First-principles data

Task: estimate the harmonic transition-state theory on optB88-vdW//rev-vdW-DF2 result for splitting of chemisorbed HCl into chlorine and hydrogen adatoms on Mo(110) pre-covered by chlorine at 5.3 atoms/nm² (1.12 nm² of surface per periodic cell) (remark: the same calculation in rev-vdW-DF2 missed its lab check on clean surfaces' barriers; any barrier to entering the layer is left out; the saddle is mainly another motion than the bond's breaking).
Answer: log10 of the probability of reaction per impinging gas molecule at 300 °C, provided the layer does not block it -0.9

Task: estimate the RPBE on r²SCAN geometries result for Ir replacing Ru at the coherent twin interface with (101̄1) twin plane in Ru [P6₃/mmc, hexagonal] (remark: not checked against measurements).
Answer: segregation energy E_seg at the fault-plane site with the smaller atomic volume, negative if segregation is favourable -0.005 eV and segregation energy at the lowest-energy site near the fault (negative = bound) -0.003 eV

Task: estimate the r²SCAN+rVV10//rev-vdW-DF2 result for Cl atom transfer from adsorbed SiClI₂ to the Si-terminated NbSi₂(101̄2) surface, leaving SiI₂* (remark: the same calculation in rev-vdW-DF2 missed its lab check).
Answer: forward activation barrier from the adsorbed reactant 0.38 eV

Task: estimate the HSE06+rVV10 on r²SCAN+rVV10 geometries result for one Bi atom on free-standing monolayer h-BN with a six-atom hole (one ring) whose 6 rim atoms each carry one H (where it lands, in a periodic sheet of 72 atoms).
Answer: highest occupied level relative to vacuum on the atom side -5.77 eV and LUMO level, with the atom-side vacuum level as zero -2.96 eV

Q: What does HSE06 ΔSCF on r²SCAN+rVV10 geometries give for a C atom (bonded to 3 F and C; C-F 1.33 to 1.34 Å, C-C 1.55 Å) of intact adsorbed hexafluoroacetylacetone (enol) on clean a-InGaZnO₄ slab (adsorbate coverage of 0.86 per nm²) (remark: not checked against measurements; one small patch, and a learned potential made the glass; at best metastable, as a reacted form is lower; a bond of the surface opens)?
A: The C 1s core-level shift with respect to the C atom of gaseous hexafluoroacetylacetone that is bonded to 3 F and C and lies 1.34, 1.34, 1.34 and 1.52 Å from its heavy neighbours is -1.35 eV.

Task: estimate the r²SCAN+rVV10 result for a zero-bias MIM junction of FE Hf₀.₅Zr₀.₅O₂(001) (Pca2_1) with W(110) on both sides (4 cation layers thick, ordered alloy, bcc W strained to match the film, abrupt interfaces, single domain, polarization referenced to cubic fluorite) (remark: not checked against measurements).
Answer: average out-of-plane polar displacement of cations relative to anions in the bulk 0.29 Å

Task: estimate the RPBE result for Mo self-diffusion along the coincidence interface of Mo(110) with bcc Ta(110) (matched at 9:8 surface cells, rotated by 19.5°, Ta strained by 1.1% and 1.1%) (remark: the same calculation in r2SCAN missed its lab check; an idealized interface; metastable, as the host can rebuild around the defect; the defect probably lies lower away from the interface; an atom of the conductor has entered the other material).
Answer: minimum activation energy over directions, referenced to bulk diffusion 0.33 eV

Task: estimate the rev-vdW-DF2//r²SCAN+rVV10 result for the etch step (*Ge)(*GeH)(*Si)SiF + HF(g) → (*Ge)(*Si)SiF2 + *GeH2 (HF breaking the Si-Ge dimer bond) on Si0.5Ge0.5(100)-(2×1), with one H on each dimer atom (at a site where one Si atom starts bonded to F at 1.61, Si at 2.36, Ge at 2.39, Ge at 2.45 Å, 1.22 nm² cell) (remark: not checked against measurements; one random arrangement of the alloy).
Answer: adsorption energy before reaction (negative if bound) -0.33 eV and reaction energy from the separated reactants to the product -1.35 eV

Task: estimate the ωB97M-V//ωB97X-D3(BJ) result for gaseous HfCpF3 (name: (cyclopentadienyl)trifluorohafnium).
Answer: proportion of C 2p character in the vertically ionised molecular orbital 86 %, proportion of Hf 5d character in the vertically ionised molecular orbital 7 %, proportion of F 2p character in the vertically ionised molecular orbital 5 % and r_rms (ionized orbital, vertical ionization) 1.8 Å

Task: estimate the PBEsol on rescaled r²SCAN geometries result for an isolated [100] wire in vacuum, 0.44 nm in diameter, of NbAs [I4₁md, tetragonal] (NbAs₂ per period, 3 atoms in total) (remark: not checked against measurements).
Answer: excess energy with respect to bulk at 0 K with grey arsenic as the reference for surplus atoms 1.544 eV atom⁻¹ and excess energy per unit nominal surface area at 0 K with grey As as the reference for surplus atoms 1.57 J m-2

Q: What does scalar-relativistic LDA give for a single gas-phase pair of neutral Se and Ta atoms (lowest state identified, spin-unrestricted SCF) (remark: unlike r2SCAN's)?
A: The net number of unpaired spins at a separation of 1.4 Å is 1.

Q: What does PBEsol on rescaled r²SCAN geometries (VASP) give for B_Ge at the (111) intrinsic stacking fault in Ge [Fd3̄m, cubic] (q = -1) (remark: not checked against measurements)?
A: The ΔE_seg (site adjacent to the fault plane, nearest position, negative = segregation favored) is 0.075 eV and the segregation energy at the lowest-energy site near the fault (negative = bound) is 0.014 eV.

Q: What does LAK ΔSCF on r²SCAN geometries give for an added C atom (bonded to 5 Ti at 2.08 to 2.13 Å; in the electrode's outer plane) at C on N's site (in the electrode's outer plane) in a stack of O-enriched TiN(001)/monoclinic HfO₂(010)/TiN(001) heterostructure (O excess of 3.7 nm⁻²) (remark: atoms' shifts narrowly missed their lab check; one small model of the interface; the oxide's binding energies are probably too high)?
A: The BE(C 1s) from the Fermi level after calibration against a single measured line is 281.82 eV.

Q: What does optB88-vdW//rev-vdW-DF2 give for the dissociation of Ta(NH₃)Br₃* into Ta(NH₂)Br₃* and H* on N-terminated ε-TaN(101̄1) (remark: this method puts whole depositions too far uphill)?
A: The reaction energy at infinite separation of the adsorbed species is -1.22 eV.

Task: estimate the rev-vdW-DF2 result for CH₂OH/IrAl(110) with mixed Al/Ir termination.
Answer: shortest interfacial C–Ir bond, adsorbate C to surface Ir 2.12 Å, shortest interfacial O–Al bond, adsorbate O to surface Al 1.95 Å, intra-adsorbate C–H bond length 1.10 Å, intra-adsorbate C–O bond length 1.52 Å and intra-adsorbate O–H bond length 0.98 Å

Task: estimate the hybrid DFT (HSE06) result for Feᵢ in ordered Sc₀.₁₂₅Al₀.₈₇₅N [Cm, monoclinic] (ordered phase of the alloy) (remark: a lower state may be missing; less sure for a partly filled d or f shell; the host's gap may be too narrow; this method missed its lab check).
Answer: charge-state transition level (+3/+2) referenced to the VBM 0.79 eV, charge-state transition level (+3/+2) under the CBM 4.59 eV, charge-state transition level (+2/+1) referenced to the VBM 2.32 eV, charge-state transition level (+2/+1) under the CBM 3.06 eV, charge-state transition level (+1/0) referenced to the VBM 4.20 eV and charge-state transition level (+1/0) under the CBM 1.17 eV

Q: What does HSE06-D3(BJ) give for the band of the N-H stretch of hydrogen-bonded NH bonded to three Al (one mode per cell) at the reacting site after the step N-H* + HfCl4 → N-HfCl3* + HCl on AlN(10-10), with one NH2 on each top Al and one H on each top N (0.9 nm² cell) (remark: not checked against measurements; the product may have lower forms)?
A: The integrated IR absorption intensity per cell, polarised along the surface normal is 34 km/mol.

Q: What does transition-state theory on PBE0-D3(BJ) with Lindemann falloff give for the gas-phase reaction Zr(CH3)2Cp2 → Zr(CH2)Cp2 + CH4 (remark: the same calculation in ωB97M-V missed its lab check on main-group rates)?
A: The log10 of the first-order rate constant in s⁻¹ at 300 °C under 100 Pa of N₂ is -1.8.

Task: estimate the ωB97M(2)//PBE0-D3(BJ) result for the gas-phase reaction [Zr(nPr)4]2 → 2 Zr(nPr)4 (remark: not checked against measurements).
Answer: enthalpy of dissociation at 298 K 84.4 kJ/mol

Q: What does RPBE ΔSCF on r²SCAN+rVV10 geometries give for a surface Ru atom (bonded to 6 Al and 4 Ru, and to O of the adsorbate; 0.1 Å above the adsorbate-free surface's top heavy atom) beside intact adsorbed WOCl4 on bare RuAl(110) (coverage 1.00 per nm²) (remark: its lab check passed, but had no case like this; its calibration, in a metal, may not carry over; at best metastable, as a reacted form is lower)?
A: The Ru 3d5/2 core-electron binding energy (CEBE) from EF on a scale anchored to one measured line is 278.72 eV.

Q: What does PBE0-D3(BJ)//ωB97X-D3(BJ) give for the gas-phase dissociative electron attachment e⁻ + SiF(OEt) → Si(OEt) + F⁻ (remark: not checked against measurements)?
A: The minimum energy thermochemically required for the reaction at 0 K is 3.07 eV.

Q: What does RPBE on r²SCAN geometries give for Cu_Al in Al₃Sc [Pm3̄m, cubic] (rich limits from the elemental reference phases or the onset of spontaneous vacancy formation, neglecting secondary compound phases) (remark: not checked against measurements)?
A: The solution energy of Cu under Al-rich conditions, relative to bulk Cu is -0.01 eV and the solution energy of Cu under Sc-rich conditions, relative to bulk Cu is -0.59 eV.

Task: estimate the DFT (r2SCAN) result for HfO₂, tetragonal, S.G. P42/nmc, cation sites 6.25% La and 6.25% Nb (no applied stress, one SQS realization with cell contents Hf₂₈La₂Nb₂O₆₄) (remark: not checked against measurements; the tetragonal cell is distorted, and is tetragonal only on average).
Answer: theoretical band gap (counting any defect levels) 3.7 eV

Task: estimate the LAK + Boltzmann transport with a constant mean free path result for MoSi2-type Zr₂Pd (cell and coordinates from the r²SCAN meta-GGA) (remark: the same calculation in r2SCAN missed its lab check).
Answer: nH(295 K) from the magnitude of the mean Hall coefficient 4.41 ×10²² cm⁻³ and Hall mobility per nm of mean free path at 295 K 1.09 cm²/(V s)